Calculated properties

clean Ru(0001) against amorphous Al2O3 bearing 7.2 F/nm², initial uptake of bis(cyclopentadienyl)ruthenium with no inhibitor, 10 Pa precursor partial pressure by transition-state theory on rev-vdW-DF2//r2SCAN+rVV10 (no better than guessing on published processes) (remark: this method missed its lab check on sticking probabilities; first steps on ideal surfaces, not a film's selectivity; one patch of a glass that a learned potential made; the limits are for a further step that takes 1 s or no time; the slab has a lower form; this approach missed its lab check on selectivity; uptake on Ru(0001) may be too high; uptake on fluorinated Al2O3 may be too low) → lower limit of log10 of the uptake rate on Ru(0001) over that on fluorinated Al2O3 (150 °C) 33.9, lower limit of log10 of the uptake rate on Ru(0001) over that on fluorinated Al2O3 (250 °C) 28.3, lower limit of log10 of the uptake rate on Ru(0001) over that on fluorinated Al2O3 (350 °C) 24.4, upper limit of log10 of the uptake rate on Ru(0001) over that on fluorinated Al2O3 (150 °C) 42.2, upper limit of log10 of the uptake rate on Ru(0001) over that on fluorinated Al2O3 (250 °C) 37.3, upper limit of log10 of the uptake rate on Ru(0001) over that on fluorinated Al2O3 (350 °C) 34.0